crystal, space group, system, lab value, functional, remark, enthalpy of formation [eV/atom]
Ti4FeCu3, P4/mmm, -, -, r²SCAN, doubtful, -0.12
Y2Pd3ZnSi4, P-4m2, -, -, MACE-MPA-0 (machine-learned potential), -, -0.80
Ba2Ag3Se2Te2, I4/mmm, -, -, PBEsol, -, -0.70
HfSn3S5Te3, P3m1, -, -, r²SCAN+D3(BJ), -, -0.62
Zr4NiPd3Sn4, Fmm2, -, -, SOGGA11, doubtful: it includes the strain energy of another functional's geometry, -0.49
YSc2GaN4, P1, "P1 ordered phase, 54% dissimilar pairs", -, MACE-MPA-0 (machine-learned potential), -, -1.33
Pb3Ni2Se5, Cmmm, -, -, BEEF-vdW, doubtful: it includes the strain energy of another functional's geometry, -0.21
HgMg3S3Te, P3m1, -, -, PBEsol, -, -0.92
La2OsRhSi4, Amm2, -, -, MS0, doubtful: it includes the strain energy of another functional's geometry, -0.72
La2InO2, I4/mmm, -, -, PBEsol, -, -2.47
ZrSn2S2Se4, Cm, -, -, LDA, doubtful: it includes the strain energy of another functional's geometry, -0.69
dinickel boride, P6_3/mmc, -, "Ni2B (tetragonal, I4/mcm): formation enthalpy = -63.8 kJ/mol (298 K)", r²SCAN, -, -0.07
CaRhAs, P4_2/mmc, -, -, r²SCAN-L, -, -0.38
Cu7Cd, Fm-3m, -, -, HSE06, -, 0.03
Zr2TiSe3Te3, P3m1, -, -, LDA, doubtful: it includes the strain energy of another functional's geometry, -1.08
ZrRh6Ga, P4/mmm, -, -, PBEsol, -, -0.50